Computed values

1. indium monophosphide, Ag substitutional on In: r2SCAN+rVV10, against HSE06's band edges peak emission energy Eem of the defect 0.43 eV, defect capture barrier Eb (classical) 0.35 eV
2. monoclinic hafnium dioxide, N substitutional on O: r2SCAN, against HSE06's band edges peak emission energy Eem of the defect 2.56 eV, defect capture barrier Eb (classical) 1.60 eV
3. calcium monoaluminate-II, Mg substitutional on Al: r2SCAN, against HSE06's band edges peak emission energy Eem of the defect 2.83 eV, defect capture barrier Eb (classical) 1.42 eV
4. marcasite FeTe2 (space group Pnnm), Pd on Fe's site: r2SCAN, against HSE06's band edges peak emission energy Eem of the defect 0.76 eV, defect capture barrier Eb (classical) 3.71 eV